Crystal & System & Functional & Remark & Result \\
\hline
adsorbed acacH (enol) on the bare InP(110) surface & molecular adsorption, coverage 0.68 nm⁻² & r2SCAN+rVV10 & - & shortest adsorbate–surface O–In distance 2.31 Å; largest change in C-O bond length on adsorption 0.020 Å; largest change in O-H bond length on adsorption -0.016 Å; largest adsorption-induced change in C-C bond length -0.016 Å \\
acetylacetone (enol) adsorbed on bare bixbyite In2O3(111) & molecular adsorption, coverage 0.56 nm⁻² & r2SCAN+rVV10 & at best metastable, as a reacted form is lower in r2SCAN+rVV10 & shortest adsorbate–surface O–In distance 2.18 Å; shortest adsorbate–surface C–O distance 1.44 Å; largest change in C-O bond length on adsorption 0.152 Å; largest adsorption-induced change in C-C bond length 0.120 Å \\
adsorbed NO on bare amorphous InGaZnO$_{4}$ & molecular adsorption, coverage 0.86 nm⁻² & r2SCAN+rVV10 & one small patch, and a learned potential made the glass; a bond of the surface opens & shortest adsorbate–surface O–In distance 2.19 Å; shortest adsorbate–surface O–Zn distance 2.08 Å; shortest adsorbate–surface N–Ga distance 2.03 Å; shortest adsorbate–surface N–O distance 1.35 Å; largest change in N-O bond length on adsorption 0.177 Å \\